Calculated properties

perovskite-phase NaTaO3, coherent (111) film at -2% biaxial strain, one P21/c domain, pseudocubic axes a, b, c from shortest to longest, 0 K, strain held constant by GGA-PBEsol (remark: the same calculation in r2SCAN+rVV10 missed its lab check; the soft mode is very sensitive to the pseudopotentials) => orientationally averaged static dielectric constant 112, out-of-plane static dielectric constant 146, static dielectric constant along a 98.9, static permittivity in the b direction 118, static dielectric constant along c 118
am-HfO2 with a surface F concentration of 6.7 at./nm², surface Hf atom (bonded to 5 O and F, and to N of the adsorbate; 3.4 Å below the adsorbate-free surface's top heavy atom) beside intact adsorbed trisilylamine, areal coverage of 0.84 per square nanometer by HSE06 ΔSCF on r2SCAN+rVV10 geometries (remark: its lab check passed, but had no case like this; one small patch, and a learned potential made the glass; the surface is metastable, as it has a lower form; less sure for a transition metal in a compound) => XPS chemical shift of Hf 4f7/2 from the substrate component 0.51 eV
polar orthorhombic (Pca21) Hf0.5Zr0.5O2 with Y on 12.5% of the cation sites and compensating vacancies on 3.12% of the O sites, (001) film at -2% biaxial strain, one quasi-random Hf14Zr14Y4O62 cell, lowest unconstrained path found for polarization reversal in 32 formula units by HSE06 on r2SCAN+rVV10 geometries (remark: not checked against measurements) => barrier height for polarization switching 53.7 meV per formula unit
adsorbate-free Ta(110), O atom (bonded to C, and to 3 Ta of the surface) of intact adsorbed acetylacetone (enol), areal coverage of 0.81 per square nanometer by r2SCAN ΔSCF on r2SCAN+rVV10 geometries (remark: its lab check passed, but had no case like this) => O 1s core-level binding energy (CLBE, Fermi-level reference, aligned to one measured peak) 531.93 eV
C2H4 on clean Ni(111), molecularly adsorbed at 1.20 per nm² by RPBE (remark: the same calculation in r2SCAN+rVV10 missed its lab check) => E_ads (negative for stable adsorption) -0.31 eV
SiO2 on 4H-SiC(0001) and (000-1) (model 4), regular C-C bond with added 2 H (charge +2; 0.1 Å into the 4H-SiC from the interface at the Si face (0001) of 4H-SiC; nearest its centre are C at 1.2 Å, H at 1.8 Å and Si at 1.8 Å) in a stack by PBEsol on HSE06 geometries (remark: atoms' shifts narrowly missed their lab check; one small model of the interface; a bond of the stack has broken; the named bond stays whole, and another breaks) => defect-induced initial-state Si 2p CLS of a single atom at 4.4 Å from the centre of the defect 0.61 eV, defect-induced initial-state O 1s CLS of a single atom at 4.5 Å from the centre of the defect 1.26 eV, initial-state contribution to the defect-induced Si 2p binding-energy shift ΔEB, averaged over 2 atoms 4.6 Å from the defect center (algebraically lower of 2 distinct shifts at that distance) 0.64 eV, initial-state Si 2p BE shift due to the defect for the atom with the higher of 2 distinct values 4.6 Å from its center 1.93 eV, defect-induced initial-state O 1s CLS of a single atom at 4.7 Å from the centre of the defect 0.71 eV, defect-induced initial-state O 1s CLS of a single atom at 5.0 Å from the centre of the defect 0.83 eV
silicon (Si), substitutional In dopant paired with a substitutional Se dopant, charge 0, spin 1/2, about C3v symmetry, nucleus: Si with 3 Si at 2.34 Å and 1 Se at 2.48 Å, with the most spin, mean of 3 alike by DD-PBE0 on HSE06 geometries (remark: probably depends on the cell's size) => N↑ − N↓ in the atom's Voronoi cell 0.112 electrons
reaction in which H2O2 in water oxidizes the germanium–silicon bond of the SiGe model cluster Ge(SiH3)2(OH)-SiH3, 3 further explicit waters, etchant at 1 mol/L, a second alternative to the lowest path found, multistep oxidation by LC-ωPBE-D3(BJ)/SMD//B3LYP-D4 (remark: this method missed its lab check; ωB97M-V's barriers for Ge and SiGe are far above those from measured etch rates) => ΔG‡ at 25 °C (maximum rise in G from the reactants or any prior minimum) 120.0 kJ mol⁻¹
amorphous InGaZnO4 generated with a cooling rate of 3 K/ps, H atom (neighbours Zn at 1.74 Å (which has 3 O), In at 1.88 Å (4 O); nearest O at 2.88 and 2.92 Å) at an O vacancy holding one H (charge +1; as H on metal; the missing O was bonded to 1 In, 1 Ga and 1 Zn; nearest metals Zn at 1.8 Å, In at 2.0 Å, Ga at 2.5 Å, Ga at 3.3 Å and In at 3.7 Å) by LAK on r2SCAN geometries (remark: such values missed their lab check, which had only other elements; a learned potential made the glass) => NQCC C_Q for ²H 0.075 MHz, quadrupolar asymmetry parameter ηQ 0.01
reaction tmm* → CH2C(CH)CH2* + H* on Hf/N-terminated HfN(100), tmm: trimethylenemethane by harmonic transition-state theory on RPBE//rev-vdW-DF2 => base-10 logarithm of the forward reaction rate constant in s⁻¹ at 200 °C -3.5, base-10 logarithm of the forward reaction rate constant in s⁻¹ at 300 °C -0.6, base-10 logarithm of the forward reaction rate constant in s⁻¹ at 400 °C 1.4, 300 °C reverse rate constant per site at unit coverages, log10(k/s⁻¹) 5.2
(-111) facet of monoclinic ZrO2 hydroxylated to 4.5 bridging OH sites per nm², band of the bend of OH bonded to Hf and Zr (the higher in wavenumber of 2 such; one mode per cell) at the reacting site after the step O-H* + HfCl4 → O-HfCl3* + HCl, 1.3 nm² supercell by rev-vdW-DF2 (remark: not checked against measurements; the product may have lower forms) => out-of-plane IR intensity per cell 48 km/mol
wurtzite ZnO(0001) with a bridging hydroxyl coverage of 5.6 OH/nm², reaction OH* + H2O2 → OOH* + H2O (surface group's replacement), surface cell area 1.08 nm² by RPBE//r2SCAN+rVV10 (remark: not checked against measurements; the polar slab has an unscreened field; the product isn't quite the equation's) => reaction energy after desorption of the gaseous product, relative to the separated reactants -0.51 eV, energy of reaction from isolated reactants to adsorbed products, before any product desorbs -0.93 eV, E_des of the gaseous product 0.42 eV
amorphous Si2N2O with 1.7 × 10¹⁴ NH2/cm², 3.4 × 10¹⁴ OH/cm² and 3.4 × 10¹⁴ NH/cm², etch step (*NH)(*O)SiF2 + H2O(g) → (*O)SiF2(OH) + *NH2 (H2O breaking the Si-N back bond; once the site has reacted with 1 HF), the Si atom with initial neighbours F 1.58 Å, F 1.60 Å, O 1.62 Å, N 1.68 Å, cleaving its 1.68 Å bond, 1.18 nm² slab cell by rev-vdW-DF2//r2SCAN+rVV10 (remark: not checked against measurements; one patch of a glass that a learned potential made; one site of one small amorphous model; the surface is metastable, as it has a lower form) => adsorption energy E_ads before reaction (negative = exothermic) -0.65 eV
B–O bond scission via acidic hydrolysis with H3O⁺(aq) in the B(OH)2–OSi(OH)3 cluster model of borosilicate glass, associative pathway, 6 additional explicit waters, etchant concentration 1 mol/L by ωB97M-V/SMD//B3LYP-D4 (remark: this method missed its lab check; probably too high, as the hydronium must stay beside the bond) => Eel(reactant complex) − Eel(separated reactants) -56.1 kJ mol⁻¹, ΔE_elec of TS1 (B-O formation) vs. separated reactants -21.4 kJ mol⁻¹, electronic energy of adduct IM1 with respect to the separated reactants -38.1 kJ mol⁻¹, electronic energy change from the isolated reactants to transition state 2 (2 transfers of hydrogen) -17.6 kJ mol⁻¹, INT2 (adduct) electronic energy relative to infinitely separated reactants -19.1 kJ mol⁻¹, electronic energy of the third transition state (B–O bond breaking with hydrogen transfer) with respect to the isolated reactants -12.6 kJ mol⁻¹
hexagonal lanthanum(III) oxide, Al substitutional on La paired with a N substitutional on O, charge 0, spin 1/2, on the O site with 6 La at a mean 2.73 Å, about Cs symmetry, nucleus: Al with 4 O at 1.79 to 1.81 Å, part of the defect, 3.57 Å from the atom with the most spin by HSE (remark: this charge is never the stable one) => quadrupole coupling constant CQ(²⁷Al) 8.62 MHz, electric field gradient asymmetry parameter 0.05, N↑ − N↓ in the atom's Voronoi cell -0.001 electrons
surface reaction H2(a) → 2 H(a) on iridium (211) precovered with 2.2 hfac per square nanometre, 1.82 nm² cell, hfac: hexafluoroacetylacetonate by optB88-vdW//rev-vdW-DF2 (remark: the same calculation in rev-vdW-DF2 missed its lab check on clean surfaces' barriers; it may split as it lands; the saddle is mainly another motion than the bond's breaking) => activation barrier relative to the adsorbed reactant 0.07 eV